First-principles data

According to PBEsol, InGaMgO4 (space group R3m) has a compression modulus of 159 GPa.

At the r2SCAN level, orthorhombic Ag1 Ni3 (space group #25) shows a density ρ of 9.569 g/cm3, a ⟨dNN⟩ of 2.481 Å, a cell parameter a of 2.584 Å, a unit-cell edge length b of 4.159 Å, a lattice constant c of 4.585 Å and a mean Ni-site bond distance (CN = 12) of 2.587 Å.

According to r2SCAN, LaIrPdSb2 (space group P4/nmm) (-4.5% uniaxial strain along [001]) has a cell volume per atom of 22.2 Å3/atom.

According to PBEsol, triclinic C8 Cr1 Ta4 W1 Zr2 (space group #2) (+1.5% biaxial strain parallel to (001)) has an electronic DOS in a window of about ±0.4 eV centered on the Fermi energy of 0.358 states/eV per atom, a spin polarisation near the Fermi level of 3.40 %, a largest on-site spin moment of 1.865 Bohr magnetons, a strain energy of 9.667 meV per atom and an average in-plane stress (tensile positive) of 9.141 GPa.